Simulation summary

compound  space group  functional  result
cubic Mg2AlNbO6  Fm-3m  DFT-PBEsol  ω_max(Γ) of the simulation cell 945.7 1/cm; median energy of optical transitions 6.313 eV
Cd3ZnSTe3  R3m  DFT-HSE06  calculated minimum direct band gap 1.167 eV
orthorhombic Nb2PtAl3  Cmmm  PBEsol+DMFT  largest long-lived d-shell local moment in the paramagnetic state 0.105 μB; largest instantaneous d-electron local moment 1.726 μB; quasiparticle mass enhancement factor m*/m_b 1.096
cubic Rb3AlH6  Fm-3m  TASK  m_e* 0.51 m_0